{"formula": "delta-Al3Ni2", "sg": "P-3m1", "case": "(0001) surface, 19.6 Å film", "xc": "PBE+D2", "work function [eV]": 4.24}
{"formula": "rock-salt InAs", "sg": "Fm-3m", "case": "(001) surface, 11.3 Å film", "xc": "DFT (PBEsol)", "work function [eV]": 4.54, "lab value": "InAs (zincblende, F-43m): work function 4.55 eV"}
{"formula": "orthorhombic intermetallic Ru₃Al", "sg": "No. 71", "case": "(010)-oriented surface, 6.5 Å film", "xc": "DFT (PBEsol)", "work function [eV]": 5.01}
{"formula": "h-ZrRuP", "sg": "P-62m", "case": "(10-10) surface, 5.6 Å film", "xc": "DFT (PBEsol)", "work function [eV]": 3.65}